Calculated properties

## tetragonal TaW2Mo2Si10 [I4/mmm, no. 139], Sb-on-Si substitution (Sb_Si) (next to 1 Mo, 5 Si and 4 W), Sb doping level: 2.5%
r2SCAN results
electronic DOS in a window of about ±0.4 eV centered on the Fermi energy: 0.151 states/eV per atom

## monoclinic V2O5 [P21/c, no. 14], atomically thin sheet, 2-layer-thick film
rVV10 results
ionization energy: 8.8 eV